At the ωB97M-V//ωB97X-D3(BJ) level, the gas-phase dissociation POCl2⁻ → POCl + Cl⁻ (remark: not checked against measurements) shows an energy change on dissociation at 0 K of 1.69 eV. According to ωB97M-V//ωB97X-D3(BJ), the gas-phase dissociation SnH2(PH3)⁻ (in loosely held pieces) → SnH2⁻ + PH3 (remark: not checked against measurements) has an energy change on dissociation at 0 K of 0.11 eV. At the ωB97M-V//ωB97X-D3(BJ) level, the gas-phase dissociation GaH2(OEt)⁺ → GaH(OEt)⁺ + H (remark: not checked against measurements) shows an energy change on dissociation at 0 K of 1.08 eV. According to ωB97M-V//ωB97X-D3(BJ), the gas-phase unimolecular decomposition of the Fe(CO)2(NO)2 cation to the Fe(CO)2(NO) cation and neutral NO (remark: not checked against measurements; spin-contaminated) has an energy change on dissociation at 0 K of 1.07 eV. At the ωB97M-V//ωB97X-D3(BJ) level, the gas-phase dissociation TiH(NHMe)3⁺ (rearranged) → Ti(NHMe)3 + H⁺ (remark: not checked against measurements) shows an energy change on dissociation at 0 K of 9.93 eV. At the ωB97M-V//ωB97X-D3(BJ) level, the gas-phase dissociation GeH2(NH2)⁺ → GeH2⁺ (as loosely held pieces) + NH2 (remark: not checked against measurements) shows an energy change on dissociation at 0 K of 4.41 eV. According to ωB97M-V//ωB97X-D3(BJ), the gas-phase dissociation Ru(dmbd)(CO)⁺ → Ru(CO)⁺ + dmbd (dmbd: 2,3-dimethylbutadiene) (remark: not checked against measurements; far from the other functionals) has an energy change on dissociation at 0 K of 3.30 eV. At the ωB97M-V//ωB97X-D3(BJ) level, the gas-phase dissociation InMe3(C2H4)⁺ → InMe3⁺ + C2H4 (remark: not checked against measurements) shows an energy change on dissociation at 0 K of 0.60 eV.